Simulation summary

## cubic GdRh4Pb [F-43m, #216]
r²SCAN results
magnetization M: 1.15 μB per atom

## Fe2NiP [I-4]
PBE results
magnetization M: 0.94 μB per atom

## orthorhombic NaB2H7 [P21212, #18]
r²SCAN results
magnetization M: 0.00 μB per atom

## LiCrO(AsO4) [Pc]
r²SCAN+U results
remark: the magnetic order is undecided
magnetization M: 0.25 μB per atom

## Ir3Sb2Te4 [P21/c]
r²SCAN+rVV10 results
magnetization M: 0.00 μB per atom

## orthorhombic K3InP2 [Ibam, #72]
HSEsol results
magnetization M: 0.00 μB per atom

## CeOs2B2 [Fddd]
PBE results
magnetization M: 0.00 μB per atom

## orthorhombic ZrPtSb [Pnma, #62]
r²SCAN results
magnetization M: 0.00 μB per atom

## tetragonal Cs2CdMnCl6 [P4/mmm, #123]
r²SCAN+U results
magnetization M: 0.00 μB per atom

## tetragonal ThSnOSe2 [P4/nmm, #129]
r²SCAN+rVV10 results
magnetization M: 0.00 μB per atom

## cubic BaClF [F-43m, #216]
r²SCAN0 results
magnetization M: 0.00 μB per atom

## rhombohedral Ca3Pt7B2 [R-3m, #166]
PBE results
magnetization M: 0.00 μB per atom

## cubic Hf2VCo [Fm-3m, #225]
r²SCAN results
magnetization M: 1.01 μB per atom

## Ti4Co5Si4 [P-43m]
r²SCAN results
magnetization M: 0.20 μB per atom

## tetragonal KNaBe2H6 [I4/mmm, #139]
r²SCAN results
magnetization M: 0.00 μB per atom

## trigonal ScMg5Pt6Sn3 [P3m1, #156]
PBE results
magnetization M: 0.00 μB per atom

## tetragonal HfNi3H4 [I-42m, #121]
r²SCAN results
magnetization M: 0.00 μB per atom

## tetragonal ScNi2B2 [I4/mmm, #139]
r²SCAN results
remark: the magnetic order is undecided
magnetization M: 0.06 μB per atom

## trigonal NiP2O6 [P-31m, #162]
r²SCAN+U results
magnetization M: 0.00 μB per atom

## triclinic Na2BiAuO4 [P-1, #2]
r²SCAN results
magnetization M: 0.00 μB per atom

## tetragonal Mn3FeTe4 [I-42m, #121]
r²SCAN+rVV10 results
remark: the magnetic order is undecided
magnetization M: 0.12 μB per atom

## monoclinic Na5Al3Cr2O10 [C2/m, #12]
r²SCAN+U results
magnetization M: 0.00 μB per atom

## orthorhombic CoBeB [Pna21, #33]
r²SCAN results
magnetization M: 0.00 μB per atom

## tetragonal KCoO2 [P4/nmm, #129]
r²SCAN+U results
remark: the magnetic order is undecided
magnetization M: 0.00 μB per atom

## rhombohedral SrLa3Al8 [R3m, #160]
r²SCAN results
magnetization M: 0.00 μB per atom

## NaCl-type BaSe
PBE results
magnetization M: 0.00 μB per atom

## cubic Mn3Si [Pm-3n, #223]
r²SCAN results
magnetization M: 0.00 μB per atom

## orthorhombic Ni2GaO4 [Imma, #74]
r²SCAN+U results
magnetization M: 0.14 μB per atom

## orthorhombic MgTiMo2O6 [Imm2, #44]
r²SCAN+U results
magnetization M: 0.00 μB per atom

## tetragonal Zr3Cd [I4/mmm, #139]
PBEsol results
magnetization M: 0.00 μB per atom

## Pb4HgS5 [Amm2]
r²SCAN+rVV10 results
magnetization M: 0.00 μB per atom

## tetragonal Li2CaSiS4 [I-42m, #121]
r²SCANh results
magnetization M: 0.00 μB per atom